Rh (space group Fm-3m, #225), substitutional titanium (Ti(Rh)) / r2SCAN meta-GGA / point-defect relaxation volume from a 216-site supercell calculation 1.1 Å³ / distance from the point-defect atom to the closest rhodium atom 2.68 angstrom / net atomic charge of the Ti defect atom from Bader analysis 1.56 e
amorphous Ta2O5 with 4.7 OH/nm², reaction O-[C5H13O2Si]* + MoO2Cl2 → O-MoOCl2(O[C5H13O2Si])* at a full inhibitor layer of trimethoxy(propyl)silane (bound by Si(nPr)(OMe)3 + H* → SiC5H13O2* + CH4O; 1.6 per nm²), 1.27 nm² surface unit cell, gas-phase pressure of 10 Pa / transition-state theory on optB88-vdW//r2SCAN+rVV10 (remark: not checked against measurements; one patch of a glass that a learned potential made; the slab has a lower form; with estimated vibrations) / common logarithm of the forward reaction rate coefficient (per second, from the adsorbed state) at 400 °C 2.6
gaseous RuF(CO), name: carbonylfluororuthenium / B2GP-PLYP-D3(BJ)//ωB97X-D3(BJ) (remark: not checked against measurements; a ground state's spin is unsure) / ionization energy (adiabatic) 8.86 eV
Si, interstitial hafnium atom (Hf(i)), charge 0, spin 1, about C3v symmetry, nucleus: Si with 4 Si at 2.32 to 2.49 Å and 1 Hf at 2.47 Å, 2.47 Å from the atom with the most spin / PBEsol on HSE06 geometries (remark: the ground state is unsure; sensitive to the k-mesh) / spin-up minus spin-down electron count in the atom's Voronoi cell 0.038 electrons